r2SCAN predicts that an ordered alloy with Y substituting for 1 of 16 Cu atoms in Cu (Fm-3m, cubic) (neutral Im-3m Cu₁₅Y cell, [110] uniaxial tensile loading, all other stresses relaxed to zero) has a distance between the Cu-Cu neighbours that the load stretches most (at 5.8% tensile strain) of 2.695 Å, a distance between the Cu-Cu neighbours that the load stretches most (at 6.2% tensile strain) of 2.713 Å, a distance between the Cu-Cu neighbours that the load stretches most (at 6.9% tensile strain) of 2.738 Å and a distance between the Cu-Cu neighbours that the load stretches most (at 7.5% tensile strain) of 2.761 Å.